{"formula": "silver bromide (100) (Fm-3m)/Mg2NF (001) (I4_1/amd) interface", "xc": "r2SCAN+rVV10", "work of separation [J/m²]": 1.11, "shortest distance across [Å]": 2.36, "interface dipole [eV]": 1.39}
{"formula": "bismuth oxychloride (001) (P4/nmm)/CZTS (100) (I-4) interface", "xc": "r2SCAN+rVV10", "work of separation [J/m²]": 0.220}